Computed values

Calculations on the point defect Sn_Ge in tetragonal Sc₄Ge₂O (space group No. 139) (1 out of 10) with r2SCAN yield a substitution energy of 0.41 eV.